Calculated properties

compound  system  theory  remark  result
amorphous InGaZnO$_{4}$ quenched at 3 K/ps  Zn atom (bonded to 4 O; 3.51 Å from the defect) at an O vacancy holding one H (charge +1; as H on metal; the missing O was bonded to 1 Ga and 3 Zn; nearest metals Ga at 1.8 Å, Zn at 1.9 Å, Zn at 2.9 Å, Zn at 3.1 Å and Ga at 3.3 Å)  HSE06 on r2SCAN geometries  such values missed their lab check; a learned potential made the glass; includes a lasting rearrangement of the glass; the sign means little, as η is near 1  QCC C_Q for Zn-67 17.1 MHz
α-cristobalite SiO$_{2}$(101) surface with 4.9 single silanol groups per nm²  band of the O-H stretch of weakly hydrogen-bonded OH bonded to Si (2 modes per cell) at the reacting site before the step O-H* + HfCl4 → O-HfCl3* + HCl, in-plane cell area of 1.6 nm²  r2SCAN+rVV10  -  mean length of the bonds involved in the stretch 0.968 Å; Cartesian interatomic force constant along the bond 47.1 eV/Å²; length of the H···O hydrogen bond 2.30 Å